- Na2HI (P4/mmm): GGA-PBEsol (remark: doubtful: the cell and its end members may not have kept one structure) mixing energy relative to NaI and NaH in the Fm-3m structure 194.6 meV per atom